Calculated properties

Rb$_{2}$SnSrTe$_{4}$ [#121] by GGA-PBEsol (remark: doubtful) → hole mass (harmonic mean over directions) 1.319 m_e
Hf$_{2}$PtS$_{3}$Se$_{3}$ [#8], ultrathin sheet, N = 2 layers by rVV10 → hole mass (harmonic mean over directions) 0.272 m_e
BaSbO3 [C2/m] by GGA-PBEsol (remark: doubtful) → hole mass (harmonic mean over directions) 0.621 m_e
Cs2Rb2Na8As3P [Fmm2] by rMS-RPBEl → hole mass (harmonic mean over directions) 1.188 m_e
Be6CdHgS8 [F-43m] by PBEsol+D3(BJ) → hole mass (harmonic mean over directions) 0.523 m_e
Al$_{4}$As$_{3}$P [#156] by DFT-LDA → hole mass (harmonic mean over directions) 0.308 m_e
S$_{4}$TiZr [#10], ultrathin sheet, 1 layer thick by r²SCAN+D3(BJ) → hole mass (harmonic mean over directions) 0.222 m_e
Cd$_{2}$Mg$_{2}$Se$_{3}$Te$_{5}$Zn$_{4}$ [#6] by GGA-PBEsol → hole mass (harmonic mean over directions) 0.249 m_e, energy of mixing from MgCdZn2Te4 and MgCdZn2Se4 in the R3m structure 9.897 meV/atom
Cl$_{6}$IrMgRb [#149] by HSE (remark: doubtful) → hole mass (harmonic mean over directions) 3.459 m_e
FrAuI2Cl [I4/mmm] by r²SCAN → hole mass (harmonic mean over directions) 0.205 m_e
strontium zinc oxide (SrZnO$_{2}$) [#166] by r²SCAN → hole mass (harmonic mean over directions) 1.381 m_e
AsGa$_{6}$NP$_{4}$ [#146] by r²SCAN+D3(BJ)-ATM → hole mass (harmonic mean over directions) 0.376 m_e
Ca2Pb3As3O12Br [P63/m] by r²SCAN → hole mass (harmonic mean over directions) 1.299 m_e, highest zone-centre vibration of the computed cell 884.0 cm⁻¹
CaAgF3 [R3c] by r²SCAN (remark: doubtful) → hole mass (harmonic mean over directions) 7.191 m_e
GeS$_{2}$Se$_{2}$Sn [#8], ultrathin sheet, N = 2 layers by r²SCAN+D3(BJ) → hole mass (harmonic mean over directions) 0.512 m_e
Br$_{2}$CdCl$_{2}$Na$_{2}$ [#65] by SCAN+rVV10 (remark: doubtful) → hole mass (harmonic mean over directions) 1.108 m_e
B$_{2}$C$_{2}$Sr [#140] by r²SCAN → hole mass (harmonic mean over directions) 0.513 m_e
Cd$_{2}$S$_{3}$Se$_{2}$Zn$_{3}$ [#44] by WC → hole mass (harmonic mean over directions) 0.304 m_e
ZrHf2SeS5 [Cm] by rev-vdW-DF2 → hole mass (harmonic mean over directions) 0.648 m_e, shear modulus (Hill average) 26.10 GPa, Young's modulus (Hill average) 63.35 GPa, highest zone-centre vibration of the computed cell 315.7 cm⁻¹, energy of mixing from ZrHf2Se6 and ZrHf2S6 in the P-31m structure 1.401 meV/atom, Poisson's ratio (Hill average) 0.214
Ga$_{4}$HgP$_{4}$Se [#160] by TM → hole mass (harmonic mean over directions) 0.289 m_e
GaInSe$_{3}$ [#12], ultrathin sheet, N = 2 layers by HSE03 (remark: doubtful) → hole mass (harmonic mean over directions) 0.944 m_e
O$_{8}$SiSnSr$_{4}$ [#22] by r²SCAN (remark: doubtful: two programs disagree under PBEsol) → hole mass (harmonic mean over directions) 2.701 m_e
C$_{2}$MgN$_{4}$Zn [#10] by HSE (remark: doubtful) → hole mass (harmonic mean over directions) 0.793 m_e
AsO$_{6}$PSc$_{2}$ [#160] by r²SCAN → hole mass (harmonic mean over directions) 4.733 m_e, shear modulus (Hill average) 29.66 GPa, Young's modulus (Hill average) 80.54 GPa, elastic constant C11 187.7 GPa, elastic constant C12 116.4 GPa, elastic constant C13 62.81 GPa
S$_{2}$Se$_{3}$TeW$_{3}$ [#8] by rev-vdW-DF2 → hole mass (harmonic mean over directions) 0.876 m_e, energy of mixing from W3S5Te and W3Se5Te in the Cm structure 5.500 meV/atom
Ge$_{2}$Pt$_{3}$SiTi$_{3}$ [#44] by r²SCAN → hole mass (harmonic mean over directions) 0.643 m_e
CdHgMgS$_{4}$Zn [#82] by SOGGA → hole mass (harmonic mean over directions) 0.425 m_e, shear modulus (Hill average) 19.87 GPa, Young's modulus (Hill average) 54.14 GPa, highest zone-centre vibration of the computed cell 355.0 cm⁻¹, Poisson's ratio (Hill average) 0.362, longitudinal speed of sound in a polycrystal 4.346 km/s
ZrSe2I2 [C2/m] by r²SCAN+D3(BJ) → hole mass (harmonic mean over directions) 1.545 m_e
Ca$_{4}$FH$_{7}$ [#215] by GGA-PBEsol → hole mass (harmonic mean over directions) 0.320 m_e, shear modulus (Hill average) 34.12 GPa, Young's modulus (Hill average) 83.57 GPa, highest zone-centre vibration of the computed cell 1066 cm⁻¹, median energy of the optical transitions 5.945 eV, energy of mixing from CaF2 and CaH2 in the Fm-3m structure -0.790 meV/atom
In3Ga2P5 [I-4m2] by DFT-LDA → hole mass (harmonic mean over directions) 0.121 m_e
GeSi$_{4}$Sn [#119] by r²SCAN → hole mass (harmonic mean over directions) 0.164 m_e
Al$_{3}$As$_{2}$GaInP$_{3}$ [#8] by r²SCAN → hole mass (harmonic mean over directions) 0.298 m_e, energy of mixing from InAl4P3As2 and InGa4P3As2 in the Imm2 structure 4.884 meV/atom